| formula | symmetry | system | functional | remark | result |
|---|---|---|---|---|---|
| orthorhombic CuRb₂Se₄Ta | Fddd | substitutional F on the Se site (F_Se) | HSE | - | (+1/0) thermodynamic transition level above the valence band edge 1.82 eV; (+1/0) thermodynamic transition level below the conduction band edge 1.08 eV; (0/-1) thermodynamic transition level above the valence band edge 2.64 eV; (0/-1) thermodynamic transition level below the conduction band edge 0.26 eV |
| tetragonal N₂ScZr | P4/mmm | dilute limit of Cu doping | r²SCAN | it replaces Sc; with a chemical potential of -3.49 eV for the replaced atom | enthalpy of dissolution of the solute from its elemental form 1.35 eV |